DFT results

Au3BiInSn [R3] was studied in RPA@r2SCAN, where its heat of formation equals 0.0 eV per atom.

Within HSE06, Ta2Ti3W [Amm2] is found to have a calculated band-gap energy of 0.0 eV.